DFT results

## In2GaAlTe4 (I-42m, tetragonal), neutral antisite tellurium on the gallium sublattice, relative to the pure elements, supercell of 32 atoms
DFT-r2SCAN results
defect formation enthalpy ΔH_f: 2.68 eV

## rhombohedral perovskite LaNiO3, sodium-on-lanthanum substitution, 1/8 substitution
PBEsol+DMFT results
largest lasting magnetic moment of any d shell in the paramagnetic regime: 0.435 Bohr magnetons
maximum short-time (τ = 0) d-shell moment: 1.304 Bohr magnetons

## Ru3Co3Ge2Si4 (Amm2, orthorhombic), neutral antisite cobalt on the silicon sublattice (next to 4 Co, 2 Ge, 4 Ru and 4 Si), relative to the pure elements, supercell of 36 atoms
DFT-PBEsol results
defect formation enthalpy ΔH_f: 0.64 eV

## ScAlTe3 (R-3, rhombohedral)
SevenNet-l3i5 (machine-learned potential) results
V/N: 28.7 Å3/atom

## zinc-blende InP (F-43m), Sc substituting for In, 1 in 16
DFT (LDA) results
calculated largest energy gap near the Fermi level: 0.990 eV
calculated HOMO-LUMO energy gap ΔE_HL: 0.990 eV
experiment: undoped InP (cubic (-43m), F-43m): band gap 1.35 eV

## Ga6P4AsSb (Pm)
DFT-HSE06 results
calculated largest energy gap near the Fermi level: 1.105 eV
calculated HOMO-LUMO energy gap ΔE_HL: 1.105 eV

## GaAl2As3 (Cmc21), (010) surface, 10.4 Å film
DFT (LDA) results
VBM depth below vacuum: 5.40 eV

## Cu8In3Sn (P3m1), neutral In vacancy (next to 12 Cu and 4 In), 36-atom cell, from the pure elements
SOGGA results
remark: doubtful: it includes the strain energy of another functional's geometry
defect formation enthalpy ΔH_f: 0.81 eV